Compound & Space group & Case & Method & Resistivity times mean free path, ρλ (along c) [10⁻¹⁶ Ω m²] \\
\hline
SrAgPt2Sn & I-4m2 & on the lattice of SrMgPt2Sn & PBEsol & 15.44 \\
CaRhGa₃ & I4mm & - & r2SCAN & 12.11 \\
Cd₅Zn & P-6m2 & - & PBEsol & 12.06 \\
LuRuSn & P4/nmm & - & r2SCAN & 25.93 \\
dibarium nitride & P4/nmm & cell parameters taken from Ba₂O & PBEsol & 189.7 \\
Ti₃Zn₂Ga & P-3m1 & cell parameters taken from Sc₃Zn₂Ga & r2SCAN & 17.07 \\
Rh₂Sb & P6₃/mmc & - & PBEsol & 12.23 \\
Zr₂N & P4₂/mnm & - & PBEsol & 8.463 \\
CaZrPd2 & P4/mmm & - & r2SCAN & 15.46 \\
SrYZn₂Ga₂ & P-3m1 & - & r2SCAN & 25.20 \\
Ba₂PdAgC & P4/mmm & - & r2SCAN & 11.86 \\
PdCuGa₂ & P4/mmm & cell parameters taken from PdCuAl₂ & PBEsol & 11.72 \\
Ca₃AgSn₂ & P4/mmm & - & PBEsol & 31.90 \\
CaCu₂Ga₃ & P6/mmm & - & r2SCAN & 13.60 \\
Sr2AgMg & P4/mmm & on the lattice of Sr2AgZn & r2SCAN & 12.42 \\
Sr2NiAuN & P4/mmm & - & r2SCAN & 10.67 \\